bare Ru(0001), full inhibitor layer of hexamethyldisilazane (bound by SiMe3(NHSiMe3) → Si2C6H18N* + ½ H2), 1.57 nm² cell, 1.9 molecules per nm²
functional: r²SCAN+rVV10
remark: this method missed its lab check on layers' densities and losses
average reaction energy per molecule: -1.29 eV
re-adsorption reaction energy of the least strongly bound molecule: -1.21 eV

gas-phase reaction Si(CH3)2(N(CH3)2)2 + Si(OH)(NH2)3 → Si(CH3)2(N(CH3)2)(OSi(NH2)3) + HN(CH3)2, second reactant: a molecular model of a silanol on nitride; surface modeled: silicon nitride
functional: PBE0-D3(BJ)//ωB97X-D3(BJ)
remark: not checked against measurements; part of the path wasn't followed, so the barrier may be higher
activation enthalpy at 298 K relative to the separated reactants on the singlet surface: 53.6 kJ/mol

SiH2I2 adsorbed on bare amorphous InGaZnO4, coverage 0.86 per nm², intact
functional: ωB97M-V//r²SCAN+rVV10
remark: not checked against measurements; one small patch, and a learned potential made the glass; at best metastable, as a reacted form is lower in r2SCAN+rVV10
E_ad (negative values indicate attraction to the surface): -1.71 eV

aqueous conversion of [ZnCl3(H2O)]⁻ (tetrahedral, singlet) to [ZnCl3(H2O)2]⁻ (trigonal bipyramidal, singlet), water in the balanced reaction taken as liquid
functional: ωB97M-V/SMD//B3LYP-D4 with 12 explicit outer waters and a learned potential's vibrations
remark: not checked against measurements; unsure by about 10 kJ/mol
standard Gibbs energy change at 25 °C: 17.0 kJ/mol

Pca2_1 Hf₀.₅Zr₀.₅O₂ (100) slab in vacuum (8 cation layers), polarization along c, alternating Hf and Zr planes, 2 O per 26 Å² cell on each surface replaced by 2 F each
functional: r²SCAN+rVV10
remark: not checked against measurements
mean bond length of F bound to 1 cation (at the polarization's positive face): 1.90 Å
mean Bader charge of F bound to 1 cation (at the polarization's positive face): -0.67 e
mean cation–F bond length for 2-coordinate F on the positively polarized surface: 2.09 Å
mean Bader charge of 2-coordinate fluorine at the positively polarised face: -0.73 e
mean cation–O bond length for 3-coordinate O on the positively polarized surface: 2.12 Å
mean Bader charge of 3-coordinate oxygen at the positively polarised face: -1.33 e

bare Mo(110), reaction Mo(NMe2)4 → Mo(NMe2)3* + NMe2* (Mo(NMe2)4 = tetrakis(dimethylamido)molybdenum) at a full inhibitor layer of acetic acid (bound by AcOH → C2H3O* + O* + ½ H2; 3.9 per nm²), less one molecule per cell,, 1.54 nm² cell
functional: r²SCAN+rVV10
shorter of the two reacting Mo-N distances at the TS: 2.16 Å
TS Mo···N distance, longer reacting contact: 2.84 Å
reacting Mo-Mo distance at the TS: 3.22 Å

OH-terminated α-cristobalite SiO₂(101) with 4.9 OH nm⁻² as single silanols, reaction O-AlEt2* + NH2 → O-AlEt(CH2CH2)* + NH3 (hydrogen abstraction by a radical; following O-H* + AlEt3 → O-AlEt2* + C2H6; the grafted Al is bonded to one O and one OH of the surface), cell area 1.63 nm²
functional: r²SCAN+rVV10
highest occupied orbital energy E_HOMO of the unreacted slab (vacuum level at zero): -5.91 eV
lowest unoccupied eigenvalue of the slab prior to the step (E_vac = 0): -1.64 eV
μ_z(TS) − μ_z(initial surface) per cell with z pointing out of the surface: 0.34 e Å

romarchite (SnO), oxygen monovacancy, net charge 0 e
functional: DFT (r2SCAN)
remark: such values missed their lab check, which had only other elements
ΔE_B(Sn 3d) relative to the perfect crystal (initial state, mean of 4 atoms 2.2 Å from the defect centre): 0.03 eV
ΔE_B(Sn 3d) relative to the perfect crystal (initial state, mean of 4 atoms 4.3 Å from the defect centre): -0.01 eV

diamond-cubic Ge in No. 227, substitutional aluminum impurity complexed with a substitutional arsenic impurity, at the measured lattice, charge 0, atom: Al with 3 Ge at 2.44 to 2.45 Å and 1 As at 2.48 Å, part of the defect
functional: PBEsol ΔSCF on r²SCAN geometries
remark: such values missed their lab check, which had only other elements; one k-point can split like atoms by about 0.3 eV
Al 2p BE shift referenced to the aluminum-on-germanium defect with charge -1: 0.56 eV

reaction 12 Mo(s) + chd(g) → 6 Mo2C(s) + 4 H2(g), chd: 1,3-cyclohexadiene
functional: RPBE//rev-vdW-DF2
remark: not checked against measurements
reaction energy (electronic): -1.94 eV
ΔG at 200 °C with each gas at 1 bar: -4.47 eV
ΔG at 300 °C with each gas at 1 bar: -4.79 eV
ΔG at 400 °C with each gas at 1 bar: -5.13 eV

amorphous In-Ga-Zn oxide (In:Ga:Zn = 3:1:1), O vacancy (charge +1; the missing O was bonded to 1 In and 3 Zn; nearest metals In at 2.1 Å, Zn at 2.2 Å, Zn at 2.5 Å, Zn at 2.7 Å and Zn at 3.3 Å)
functional: LAK on r²SCAN geometries
remark: not checked against measurements; a learned potential made the glass; it may ionize in a larger cell; this form is never the stable one in HSE06
standard deviation of the full EPR spectrum due to In, Ga and H hyperfine splittings: 418.9 mT
root-mean-square width of the entire electron spin resonance spectrum arising from indium, gallium and hydrogen hyperfine interactions (neglecting the nucleus that broadens it most): 38.9 mT
spin PR (fraction of the ~170-atom supercell): 0.059

a-HfO₂ (6.7 OH/nm²), reaction Hacac → acac* + H* (by O-H scission; Hacac = acetylacetone (enol)), surface cell area 1.19 nm²
functional: r²SCAN+rVV10
remark: this method missed its lab check on barriers; one patch of a glass that a learned potential made
E_TS − E_IS, with the adsorbed state as initial state (IS): 0.25 eV
E_TS − E(separated reactants): -1.16 eV

dissociation of RuBr(CO)₂⁺ into RuBr(CO) and CO⁺ in the gas phase
functional: ωB97M-V//ωB97X-D3(BJ)
remark: not checked against measurements; a ground state's spin is unsure
dissociation energy at 0 K: 7.61 eV

Zr adatom on free-standing 1H-phase MoS₂ monolayer with three missing S columns about a single ring
functional: r²SCAN+rVV10
remark: this method missed its lab check
maximum binding energy over all sites, relative to the free atom (positive = bound): 7.39 eV
transition-state energy for penetration relative to the free atom: -4.88 eV
most favorable site energy measured from bulk zirconium: -1.44 eV
E_f of the penetration transition state (μ_Zr = bulk Zr): 1.07 eV
ΔE at the most stable site, relative to an adatom on the defect-free sheet: -4.43 eV
energy difference between the penetration transition state and an adatom on the pristine sheet, positive if the transition state is higher: -1.92 eV

alpha-Al2O3 in R-3c, C on O's site next to C on O's site, charge -2, C1 symmetry, local vibrational mode: the 2nd highest of 2 found about its light atoms, shared by the defect's C and C
functional: HSE06 at r²SCAN's lattice
remark: its lab check passed, but had no case like this
harmonic frequency ω: 963 cm-1

gaseous ZrF4(NCMe), name: (acetonitrile)tetrafluorozirconium
functional: binary-encounter-Bethe (BEB) theory on Hartree-Fock orbitals with an ωB97M-V threshold
remark: not checked against measurements; its ionization threshold is unsure; Hartree-Fock's electronic state may differ from DFT's
maximum of the total ionization cross section σ_ion(E) for electron collisions: 12.4 Å²
electron impact energy at maximum σ_ion: 106 eV

isolated slab with 8 metal-atom layers built from bulk P42/nmc ZrO₂ in the (112) orientation, 3.6 × 3.6 × 5.2 Å cell setting, each surface with 1 × (2 N in place of 3 O) per 37 Å² cell
functional: HSE06 on r²SCAN+rVV10 geometries
remark: not checked against measurements
polymorph energy of the bulk from which the slab was cut, measured from the monoclinic (P21/c) bulk: 95.3 meV per cation

polar orthorhombic (space group No. 29) Hf₀.₅Zr₀.₅O₂ co-substituted with Y (12.5% of cation sites) and Ce (6.25% of cation sites) plus compensating O-site vacancies (3.12% of O sites), fully relaxed (zero stress), one Hf₁₃Zr₁₃Y₄Ce₂O₆₂ SQS realization, single ferroelectric domain, Voigt axes 1 ∥ long lattice vector and 3 ∥ P counted from fluorite
functional: DFT (r2SCAN)
remark: not checked against measurements; the polar phase is strongly distorted; a more distorted form of the stress-free polar phase is lower
elastic constant C11: 330 GPa
elastic constant C22: 396 GPa
elastic constant C33: 391 GPa
elastic constant C23: 135 GPa
elastic constant C13: 109 GPa
elastic constant C12: 126 GPa

Al in No. 225, substitutional-interstitial Si-O pair (Si on the Al site), 3.29 Å pair in a 108-site cell, 2 host atoms common to both first shells, O–Al coordination number 4
functional: DFT (r2SCAN)
change in relaxation volume upon pair formation: -0.1 Å^3
maximum host-atom displacement: 0.16 Å
net Bader charge of silicon: -1.64 e
closest Si-Al contact: 2.78 Å
distance of the silicon atom from its nominal lattice position: 0.04 Å
net Bader charge of oxygen: -1.85 e

amorphous In-Ga-Zn oxide (In:Ga:Zn = 3:1:2), In atom (neighbours O at 2.14, 2.15, 2.23, 2.27, 2.28 and 2.29 Å; nearest metal In at 3.16 Å; 4.65 Å from the defect) at interstitial H (charge 0; as H on metal; nearest metals In at 2.4 Å, Zn at 2.7 Å, Zn at 2.8 Å, Zn at 3.0 Å and In at 3.1 Å)
functional: DFT (r2SCAN)
remark: a learned potential made the glass; the structure isn't a minimum in HSE06; this method's Ga and In couplings were 30 to 70% too small in two measured radicals; the isotropic part lacks core polarization; this form is never the stable one in HSE06
Fermi contact term for ¹¹⁵In: 18.9 MHz
smallest-magnitude principal value of the ¹¹⁵In hyperfine tensor: 15.4 MHz
¹¹⁵In hyperfine coupling tensor principal component (intermediate in magnitude): 15.6 MHz
principal value of A(¹¹⁵In) with the largest magnitude: 25.8 MHz

WOF₄ + SiH₄ → W(SiH₃)(OH)F₄ (addition, gas phase)
functional: ωB97X-D3(BJ)
W Hirshfeld charge (product): 0.79 e

the reactant complex of the gas-phase ligand exchange MoOCl3 + AlI3 → MoOCl2I + AlClI2, doublet
functional: r²SCAN-D4//ωB97X-D3(BJ)
remark: not checked against measurements
H_rel (298 K, separated reactants as zero): -97.6 kJ/mol

TaSi₂ (10-12) in No. 181, outer planes as cut: Si2/Si/TaSi/Ta at depths of 0.0/0.5/0.9/1.3 Å
functional: optB88-vdW//rev-vdW-DF2
remark: not checked against measurements
surface energy γ (at mid-range chemical potentials): 1.9 J/m²

AlN in No. 186, ordered alloy with gallium at a site fraction x = 1/2 on the aluminum sublattice, WZ structure, P3m1 AlGaN₂ cell, charge state q = 0, Ga substituted on whole (0001) planes, tension ∥ [0001], other σ_ij = 0
functional: DFT (r2SCAN)
remark: on a k-mesh that may miss the band edges
calculated E_g at a tensile strain of 12.5% (highest filled to lowest empty state, 0 if the impurity supplies carriers): 1.86 eV
calculated E_g at a tensile strain of 15% (highest filled to lowest empty state, 0 if the impurity supplies carriers): 1.66 eV
calculated E_g at a tensile strain of 16.2% (highest filled to lowest empty state, 0 if the impurity supplies carriers): 1.58 eV
calculated E_g at a tensile strain of 17.5% (highest filled to lowest empty state, 0 if the impurity supplies carriers): 1.58 eV

monoclinic (P21/c) HfO2 with Gd on 6.25% of the cation sites and compensating vacancies on 1.56% of the O sites, clamped to the polar phase's (001) plane at -2% biaxial strain, in its own lowest orientation, one quasi-random Hf30Gd2O63 cell
functional: r²SCAN+rVV10
crystallographic density: 10.254 g/cm³
effective polar vibrational mode frequency: 358 cm-1

amorphous Si₃N₄ surface with 4.3 NH₂ nm⁻² and 4.3 NH nm⁻², reaction [C5H7O2]* + MoCp2H2 → H* + [C5H7O2]MoH(C5H5)2 (MoCp2H2 = bis(cyclopentadienyl)dihydridomolybdenum) at a full inhibitor layer of acetylacetone (enol) (bound by Hacac + NH2* → C5H7O2* + NH3; 3.4 per nm²), less one molecule per cell,, surface cell area 1.16 nm²
functional: rev-vdW-DF2//r²SCAN+rVV10
remark: not checked against measurements; its edge-sharing tetrahedra may be unusually reactive; one patch of a glass that a learned potential made; the separated products may be too high; the slab has a lower form
reaction energy between isolated reactants and isolated products: 1.35 eV

GeFI₂⁺ → GeFI⁺ + I (gas phase)
functional: ωB97M-V//ωB97X-D3(BJ)
remark: not checked against measurements
dissociation energy at 0 K: 1.87 eV

CH₃O* → CH₃* + O* on W(110)
functional: r²SCAN+rVV10//rev-vdW-DF2
remark: the same calculation in rev-vdW-DF2 missed its lab check
activation energy from the adsorbed reactant: 1.24 eV

a-InGaZnO (In:Ga:Zn = 1:3:2), Ga atom (with a share of the trapped electrons; neighbours O at 1.87, 1.91 and 1.97 Å; nearest metal Ga at 2.54 Å; 3.46 Å from the defect) at interstitial H (charge -1; as a hydroxyl; nearest metals Ga at 2.4 Å, In at 2.7 Å, In at 2.8 Å, Ga at 3.1 Å and Zn at 3.4 Å)
functional: DFT (r2SCAN)
remark: such values missed their lab check; a learned potential made the glass; metals trap two of the electrons, and in HSE06 such forms are almost never as stable as charge +1; the sign means little, as η is near 1
⁷¹Ga quadrupolar coupling constant C_Q: 18.0 MHz
η (EFG): 0.91

wurtzite AlN with Gd on 8.33% of the cation sites, stress-free, one quasi-random Al44Gd4N48 cell
functional: DFT (r2SCAN)
remark: the same calculation in r2SCAN+rVV10 missed its lab check
ε_∞,⊥: 4.51
ε_zz^∞ (z ∥ c): 4.67

amorphous-phase Ga₂O₃, O atom (bonded to 3 Ga; 3.72 Å from the defect) at interstitial H (charge -1; as a hydroxyl; nearest metals Ga at 2.6 Å, Ga at 2.6 Å, Ga at 2.8 Å, Ga at 2.9 Å and Ga at 3.1 Å)
functional: DFT (r2SCAN)
remark: not checked against measurements; a learned potential made the glass; metals trap two of the electrons, and in HSE06 such forms are almost never as stable as charge +1; includes a lasting rearrangement of the glass; without the cell's charged background, about 0.2 eV higher per unit of positive charge; with the core hole its sign may differ
initial-state chemical shift of the O 1s binding energy from its mean in the defect-free film: 0.18 eV
initial-state chemical shift of the O 1s XPS binding energy from the same atom's defect-free value: 0.12 eV

Ca-substituted perovskite SrTiO₃ (4 Ca on Sr sites per 8 formula units), single SQS, (001) film under +2% biaxial strain, space group Pm, pseudocubic axes a ≤ b
functional: r²SCAN+rVV10
remark: this method missed its lab check; the perovskite cell's tilts and polarity may come from its cation order; for one orientation of the dopants; the cell is polar, so this may be a frozen ferroelectric's response; r2SCAN+rVV10 missed a lab check of how strain shifts anatase's soft mode; omits the quantum motion that keeps real SrTiO3 non-polar
soft-mode frequency (E ∥ a): 184 cm-1
soft-mode frequency along the b axis: 69 cm-1
soft-mode frequency along the c axis: 106 cm-1
soft-mode fraction of the ionic dielectric constant along a: 0.11
ratio of the soft-mode dielectric strength to the ionic permittivity along b: 0.51
relative contribution of the soft mode to the lattice dielectric constant along c: 0.21